First-principles data

[r2SCAN] Al substituting for Zr in a TiN(001)/monoclinic ZrO2(010)/TiN(001) stack carrying 5.5 extra O atoms per nm², in the m-ZrO2 dielectric, 3.4 Å from the terminating plane of the electrode at interface 1, first shell of 7 O, density per area 9.2×10¹³ cm⁻² (remark: one site in one model; the defect moves or rebonds away from this site; includes a wider rearrangement of the stack; not checked against measurements): ΔEf at the electrode EF, fcc Al and hcp Zr as chemical-potential references = 1.69 eV
[HSE06] interstitial H in amorphous In-Zn oxide (In:Zn = 5:1), 174-atom sample no. 6 (remark: a learned potential made the glass; the activation energy is too high, to judge by measurements): long-range diffusion barrier relative to the most stable site, q = +1 = 1.28 eV
[HSE06-D3(BJ)//r2SCAN+rVV10] Si0.5Ge0.5(100)-(2×1), with one H on each dimer atom, reaction Ge2H6 → GeH2(GeH3)* + H* (opening one of the surface's Si-Ge bonds), 1.22 nm² cell (remark: r2SCAN+rVV10 missed its lab check on barriers; one random arrangement of the alloy): transition-state energy relative to the adsorbed state = 2.07 eV, ΔE‡ relative to the separated reactants = 1.51 eV
[r2SCAN+rVV10] a free-standing (110) film of 8 cation layers cut from cubic (fluorite, Fm-3m) CeO2, with 2 H2O taken up on each face per 42 Å² cell (remark: the same calculation in HSE06 missed its lab check; sensitive to the arrangement of H; the k-mesh can miss a band edge): ionization energy from the bulk VBM averaged over both surfaces = 5.77 eV
[r2SCAN] a-In-Ga-O (cation ratio In:Ga = 1:2), In atom (bonded to 6 O; to 5 O without the defect; 2.55 Å from the defect) at interstitial H (charge -1; as a hydroxyl; nearest metals Ga at 2.5 Å, In at 2.6 Å, Ga at 2.6 Å, In at 2.8 Å and Ga at 2.9 Å) (remark: such values missed their lab check, which had only other elements; a learned potential made the glass; metals trap two of the electrons, and in HSE06 such forms are almost never as stable as charge +1; includes a lasting rearrangement of the glass): quadrupole coupling constant C_Q of ¹¹⁵In = 182 MHz, ηQ = 0.57
[r2SCAN+rVV10] wurtzite ZnO alloyed with Na and Y at 8.33% and 8.33% of the cation sites, respectively, σ = 0, single SQS configuration, Zn40Na4Y4O48 (remark: this method missed its lab check): basal-plane high-frequency permittivity ε∞,11, 3 ∥ c = 4.14, optical dielectric constant along the c-axis = 4.16
[DD-PBE0 + transition-state theory with r2SCAN prefactors] H_i in a-In-Ga-Zn-O (In:Ga:Zn = 4:2:3), model 4 (168 atoms/cell) (remark: a learned potential made the glass; the activation energy is too high, to judge by measurements): log₁₀ Dq (cm² s⁻¹), q = +1, at 100 °C = -22.8, log₁₀ Dq (cm² s⁻¹), q = +1, at 200 °C = -18.0, log₁₀ Dq (cm² s⁻¹), q = +1, at 300 °C = -15.0, log₁₀ Dq (cm² s⁻¹), q = +1, at 400 °C = -12.8
[r2SCAN+rVV10] initially clean Ge(100)-p(2×2) with buckled dimers after adsorption of 9.4 N atoms per nm², lateral cell area of 1.28 nm² (remark: a rebuilt layer, which a real surface needn't reach): mean Bader charge of lifted surface Ge bonded to 2 N from the added atoms, before modification = 0.03 e, Bader charge after modification (mean), lifted surface Ge bonded to 2 added N = 1.09 e
[PBEsol] ZB AlN containing 33.3% dysprosium (cation basis), σ = 0, single SQS configuration, Al32Dy16N48 (remark: not checked against measurements): energy relative to the wurtzite phase = 88.6 meV per formula unit
[PBEsol ΔSCF on HSE06 geometries] Si3N4/Al0.25Ga0.75N (polar faces), N atom (bonded to 2 Si at 1.72 Å and 1 Ga at 1.89 Å; 4.9 Å from the defect's centre; 1.1 Å into the amorphous Si3N4 from the interface at the metal face (0001) of Al0.25Ga0.75N) at interstitial H (charge -1; 4.9 Å into the amorphous Si3N4 from the interface at the metal face (0001) of Al0.25Ga0.75N) in a stack (remark: atoms' shifts narrowly missed their lab check; one small model of the interface): N 1s CLS vs. the same atom with the defect absent = -0.22 eV, N 1s binding-energy shift excluding final-state screening, vs. the same atom with no defect = -0.23 eV, N 1s chemical shift due to final-state effects, relative to the same atom in the defect-free system = 0.01 eV
[HSE06 on r2SCAN geometries] low-density a-InGaZnO4 (ρ = 5.53 g/cm³), Ga atom (bonded to 4 O; 2.84 Å from the defect) at an O vacancy (charge 0; the missing O was bonded to 1 In, 1 Ga and 1 Zn; nearest metals Ga at 1.5 Å, Zn at 1.7 Å, In at 2.1 Å, Ga at 2.8 Å and Ga at 3.3 Å) (remark: such values missed their lab check; a learned potential made the glass): ⁷¹Ga C_Q = 15.6 MHz
[PBEsol on rescaled r2SCAN geometries] orthorhombic PtSi (space group #62), freestanding 0.84-nm-thick (100)-oriented thin film, 12 atomic planes, both surfaces ending in Si 0.96 Å above the adjacent Pt plane as cut (remark: not checked against measurements): per-atom excess energy E_exc vs. bulk (0 K) = 0.391 eV atom⁻¹, energy relative to bulk, normalised to the nominal surface area (T = 0 K) = 1.76 J/m^2
[scalar-relativistic r2SCAN] isolated Cl⁰–Ti⁰ atom pair, lowest-energy electronic solution found, interaction potential in units of the bare nucleus–nucleus Coulomb energy (remark: not checked against measurements): screening function χ at an internuclear separation of 0.5 Å = 0.0763, screening function χ at an internuclear separation of 0.6 Å = 0.0549, screening function χ at an internuclear separation of 0.7 Å = 0.0404
[HSE06 on r2SCAN geometries] a-In–Ga–Zn–O with cation ratio In:Ga:Zn = 3:2:1, H atom (of a hydroxyl; nearest O at 0.975 and 1.85 Å; its O has Zn at 2.10 Å (which has 5 O), In at 2.30 Å (5 O), In at 2.47 Å (6 O), In at 2.58 Å (6 O)) at interstitial H (charge -1; as a hydroxyl; nearest metals Zn at 2.3 Å, Ga at 2.5 Å, In at 2.7 Å, In at 2.7 Å and In at 2.7 Å) (remark: such values missed their lab check, which had only other elements; a learned potential made the glass; it may ionize in a larger cell; metals trap two of the electrons, and in HSE06 such forms are almost never as stable as charge +1; includes a lasting rearrangement of the glass): C_Q(²H) = 0.260 MHz, ηQ = 0.05
[r2SCAN+rVV10//rev-vdW-DF2] AlH(CH3)2Cl* fragmentation step giving AlH(CH3)Cl* + CH3* on a θ-CuAl2(001) slab terminated by Al (remark: this method puts whole depositions too far uphill; an adsorbate has partly split): ΔE of reaction with adsorbates at infinite separation = -0.14 eV
[r2SCAN+rVV10//rev-vdW-DF2] adsorbed SiH4 on Cu(111) (remark: the same calculation in rev-vdW-DF2 missed its lab check on binding energies): Gibbs free energy change on adsorption (harmonic) at 200 °C and 10 Pa = 0.42 eV, Gibbs free energy change on adsorption (harmonic) at 300 °C and 10 Pa = 0.64 eV, Gibbs free energy change on adsorption (harmonic) at 400 °C and 10 Pa = 0.86 eV
[RPBE] Ti at the coincidence interface of Ru(0001) with β-Si3N4(0001), one solute atom per 1.58 nm², matched at 25:3 surface cells, rotated by 30°, Si3N4 strained by 2.6% and 2.6% (remark: not checked against measurements; an idealized interface, with no sites tried inside the Si3N4): ΔE_seg for the most stable segregation site, bulk Ru substitutional reference (negative = attractive) = -1.12 eV
[BEEF-vdW on rescaled rev-vdW-DF2 geometries] single Ru impurity on a subsurface Co site 4.0 Å deep in ferromagnetic Co(0001) (remark: the same calculation in rev-vdW-DF2 missed its lab check on pure metals): Ru-for-Co substitutional energy E_subst (reference states: pure solid Ru, pure ferromagnetic solid Co) = 0.70 eV
[r2SCAN-D4//ωB97X-D3(BJ)] the gas-phase dissociative electron attachment e⁻ + MoO2Me → MoO2⁻ + CH3 (remark: not checked against measurements): thermodynamic threshold energy at 0 K = 0.93 eV
[RPBE on r2SCAN geometries] MoS2, S primary knock-on atom (PKA), 2H stacking, CN = 3 (Mo), N = 150 atoms, T = 0 K, lattice from r2SCAN+rVV10, recoil tilted ~3° from [000-1], 128° from the vector to a bonded atom, impact parameter b = 0.2 Å for the Mo 4.7 Å downrange, E_PKA = 8.29 eV, single run (remark: not checked against measurements): trajectory's peak potential energy above that of the defect-free crystal = 7.24 eV
[r2SCAN-D4//ωB97X-D3(BJ)] gaseous H2CS, name: thioformaldehyde (remark: not checked against measurements): electron affinity (vertical) = 0.45 eV, adiabatic electron affinity (AEA) = 0.72 eV, vertical detachment energy (VDE) of the anion = 0.82 eV
[CCSD(T) with measured sublimation enthalpies] the reaction MoF6(g) + 3 HCOOH(g) → Mo(s) + 3 CO2(g) + 6 HF(g): reaction enthalpy at 298 K = -1.46 eV
[harmonic transition-state theory on r2SCAN+rVV10//rev-vdW-DF2] *TaI5 → *TaI4 + *I on TaSi2(10-12) (Si-terminated) (remark: the same calculation in rev-vdW-DF2 missed its lab check on barriers; the saddle has no imaginary mode on a rigid slab; the saddle is mainly another motion than the bond's breaking; further bonds break past the saddle): log10 kf(200 °C) in s⁻¹ = 10.9, log10 kf(300 °C) in s⁻¹ = 11.2, log10 kf(400 °C) in s⁻¹ = 11.4, log10 of the reactive sticking probability at 300 °C = 0.0
[PBEsol] hydroxylated monoclinic HfO2(-111) slab carrying 2.3 bridging and 2.3 terminal OH groups per square nanometer, band of the umbrella of CH3 bonded to Si (3 modes per cell) at the reacting site after the step O-H* + SiMe3(NMe2) → O-SiMe3* + HNMe2, lateral cell size 1.3 nm² (remark: not checked against measurements; the product may have lower forms; rough, from few k-points): sum of the two in-plane components of the infrared intensity per cell = 110 km/mol